{"compound": "Cr3MnIr12", "space_group": "P4/mmm", "method": "DFT-r2SCAN", "nearest neighbours (Cr–Ir) [Å]": 2.65, "nearest neighbours (Ir–Ir) [Å]": 2.68, "nearest neighbours (Mn–Ir) [Å]": 2.69}
{"compound": "neptunium sulfide NpS2", "space_group": "Fm-3m", "method": "DFT-HSE06", "calculated band gap [eV]": 1.89}
{"compound": "lithium tantalum nitride Li4TaN3", "space_group": "Ibca", "method": "r²SCAN with spin–orbit coupling", "valence spin splitting [meV]": 0.00, "valence spin splitting coefficient α [eV Å]": 0.00, "conduction spin splitting [meV]": 0.00, "conduction spin splitting coefficient α [eV Å]": 0.00}
{"compound": "C13H23BN2", "space_group": "P21", "method": "r²SCAN+rVV10", "field gradient Vzz (B) [×10²¹ V/m²]": 0.75, "field gradient's asymmetry (B)": 0.67, "quadrupole coupling size (B) [MHz]": 0.733, "highest NQR line (B) [MHz]": 0.393}
{"compound": "scandium zirconium ruthenium boride Sc2ZrRu5B2", "space_group": "P4/mbm", "method": "DFT-r2SCAN", "absorption of a small sphere in water (400 to 700 nm) [μm²/μm³]": 11, "absorption of a small sphere in water (700 to 1350 nm) [μm²/μm³]": 6.8}
{"compound": "Ge1 S1 Y1", "space_group": "I4/mmm", "method": "DFT-r2SCAN", "volume [Å³/atom]": 21.0}
{"compound": "lanthanum gallium telluride La3GaTe2", "space_group": "Fddd", "method": "r²SCAN+rVV10", "electrons per atom (filled shells, La 5d)": 2.1, "band centre from the Fermi level (filled shells, La 5d) [eV]": -2.08, "electrons per atom (filled shells, La 4f)": 0.1, "band centre from the Fermi level (filled shells, La 4f) [eV]": -1.67, "electrons per atom (filled shells, Ga 4s)": 1.2, "band centre from the Fermi level (filled shells, Ga 4s) [eV]": -5.30}
{"compound": "LaBO3", "space_group": "Ama2", "method": "r²SCAN with spin–orbit coupling", "valence spin splitting [meV]": 0.00, "conduction spin splitting [meV]": 0.00}
{"compound": "barium copper iron fluoride Ba2Cu2FeF11", "space_group": "P32", "method": "r²SCAN+U", "energy above hull [meV/atom]": 1, "density [g/cm³]": 4.95}
{"compound": "Sc2MgPd4Al intermetallic", "space_group": "P4/mmm", "method": "DFT-r2SCAN", "states at the Fermi level per eV per atom of its element (Sc 3d)": 0.77, "states at the Fermi level per eV per atom of its element (Pd 4d)": 0.20, "states at the Fermi level per eV per atom of its element (Al 3p)": 0.53}
{"compound": "TiPd2Pt5 intermetallic", "space_group": "Pbam", "method": "DFT-r2SCAN", "mean Bader charge (Ti) [e]": 1.69, "mean Bader charge (Pd) [e]": -0.03, "mean Bader charge (Pt) [e]": -0.32}
{"compound": "rhodium tin germanide Rh4Sn3Ge", "space_group": "Pm", "system": "119Sn Mössbauer spectrum", "method": "DFT-r2SCAN", "mean isomer shift against CaSnO3 or SnO2 [mm/s]": 1.76}